DFT results

r2SCAN+rVV10 predicts that the reaction SiHCl2* → SiCl2* + H* (decomposition of an adsorbed fragment; the group's H moves to a surface Si atom that is three or more bonds from its site, and its Si atom bonds to a surface Si atom that is bonded to its site) at neighbouring atoms of two dimers in one row (Si-SiHCl2 and Si-H) on Si(001) 2×1 surface without co-adsorbates (in-plane supercell area 2.36 nm²) (remark: the reference surface isn't in its lowest form; the reference surface relaxed to a lower form) has a length of the new H-Si bond in the product of 1.49 Å and a length of the new Si-Si bond in the product of 2.32 Å.